formula, system, method, remark, result
Si(CH3)3(N(C(CH3)(NCH(CH3)2))(CH(CH3)2)) adsorbed on Cu(111), -, detailed balance with unit sticking on optB88-vdW//rev-vdW-DF2, the same calculation in rev-vdW-DF2 missed its lab check on binding energies, log10 of the desorption rate constant in s⁻¹ (200 °C) 6.4; log10 of the desorption rate constant in s⁻¹ (300 °C) 8.4; log10 of the desorption rate constant in s⁻¹ (400 °C) 9.7
pristine RuAl(110), "C atom (in C4H4S; bonded to H and C, and to Al and 2 Ru of the surface) of reacted thiophene (rearranged), coverage = 1.00/nm2", r2SCAN ΔSCF on r2SCAN+rVV10 geometries, not checked against measurements; other products may be lower, "core-level C 1s binding-energy shift (relative to C bonded to H, C and S in gaseous thiophene, after adding the adsorbate-free surface's work function) -2.38 eV; initial-state part of the C 1s shift (relative to C bonded to H, C and S in gaseous thiophene, after adding the adsorbate-free surface's work function) 0.98 eV; final-state (screening) part of the C 1s shift (relative to C bonded to H, C and S in gaseous thiophene, after adding the adsorbate-free surface's work function) -3.36 eV"